crystal  space group  system  theory  remark  result
SnGeSiO6  P312  (11-20) surface, 4.8 Å film  HSE06  -  electron affinity (EA) 5.49 eV
LaOSe₂V  C2/m  vanadium-site Sn (12-fold site), on 1 of 6 sublattice sites  SOGGA  doubtful: it includes the strain energy of another functional's geometry  substitution energy E_sub 1.44 eV